First-principles data

triclinic C6H2B2Cl2O4 in P-1 (at p = 6 GPa) was studied in r2SCAN+D3(BJ), where its mean electron mass equals 1.19 electron masses.